First-principles data

Compound, Space group, Case, Functional, Remark, Result, observed
ordered ZrS1.75Se0.25, Cm, "two-dimensional (2D) nanosheet, number of layers: 3", r2SCAN+D3(BJ), -, ionization potential 6.60 eV, -
UReB3, P63/mmc, -, DFT-HSE06, -, DOS near EF (about ±0.4 eV) 0.349 states/eV per atom, -
Zr3TaWC5, Cm, "neutral tantalum on the zirconium site (Ta_Zr) (site 3 of 3), supercell size: 30 atoms", DFT-r2SCAN, -, DOS near EF (about ±0.4 eV) 0.256 states/eV per atom, -
GdCuOSe(100) surface, P4/nmm, thickness t = 7.8 Å, DFT-HSE06, -, calculated band gap 1.94 eV, -
Cu8Si(100) surface, I4/mmm, thickness t = 7.5 Å, HSE12, -, DOS near EF (about ±0.2 eV) 0.239 states/eV per atom, -
Mo2P3As, Cm, -, BEEF-vdW, doubtful: it includes the strain energy of another functional's geometry, E_form -0.41 eV/atom, -
manganese aluminum (MnAl), -, "thin (100)-oriented layer, ca. 8 Å thick, in the ordered crystal's own setting, outermost Al sites occupied by Ga", DFT-HSE06, -, net spin moment 1.80 μB/atom, -
WAl5, P6322, -, r2SCAN+rVV10, -, DOS near EF (about ±0.4 eV) 0.180 states/eV per atom, -
Sc2BiSe(10-10) surface, R-3m, thickness t = 5.7 Å, r2SCAN+D3(BJ), -, calculated band gap 0.00 eV, -
SrPtAl2Si, I4mm, -, SG4, -, DOS near EF (about ±0.4 eV) 0.355 states/eV per atom, -
Pt7In, Fm-3m, "substitutional silver impurity at the indium site (Ag_In), on 1 of 4 sublattice sites", optPBE-vdW, doubtful, ΔE_sub 1.08 eV, -
hexagonal cadmium selenide(10-10) surface, -, thickness t = 14.9 Å, r2SCAN+D4, -, E_vac − E_CBM 4.52 eV, CdSe (P63mc): electron affinity 4.95 eV (approximate value)
Li6Be3Si2Ge, Imm2, -, OFR2, -, volume per atom 11.9 A^3/atom, -
MgHg4STe4(100) surface, I-4m2, thickness t = 9.1 Å, N12-SX, -, E_vac − E_CBM 4.05 eV, -
RbSnCl3, P21/m, -, MACE-MPA-0+D3(BJ) (machine-learned potential), -, softest optical mode frequency at q = 0 (negative if unstable) 18.40 cm^-1, -
VW3Cr4(110) surface, P4/mmm, thickness t = 4.2 Å, DFT-PBEsol, -, γ_surf 3.38 J m⁻², -